Calculated properties

monoclinic Ta3Zr2Ge4 [P2_1/c]
functional: r2SCAN meta-GGA
shortest distance between two atoms: 2.570 Å

hexagonal MoNbCN [P-6m2], neutral antisite carbon on the nitrogen sublattice (C_N), 32-atom supercell, referenced to the pure elements
functional: r2SCAN+SOC
remark: doubtful: it includes the strain energy of another functional's geometry
defect formation energy: 1.5 eV